Formula; Symmetry; Method; Theoretical VBM–CBM gap [eV]
ordered Zr₀.₅Ti₀.₅NCl; Pmm2; HSE; 2.05